DFT results

1. 1:2:4 reaction of gaseous Mo(C6H6)2, SiCl4 and H2 yielding one formula unit of solid MoSi2 plus 2 C6H6(g) and 8 HCl(g): RPBE//rev-vdW-DF2 (remark: this method missed its lab check, putting depositions too far uphill) thermodynamic driving force as ΔG of reaction at 200 °C, each gas at 1 bar -0.03 eV
2. HfC (hafnium(IV) carbide) [Fm-3m, #225], vacancy-assisted cadmium migration, on Hf's site, paired with a vacancy of Hf: optB86b-vdW on r2SCAN geometries (remark: not checked against measurements; a lower resting form isn't counted) binding energy of the solute–vacancy pair (positive values mean binding) 2.36 eV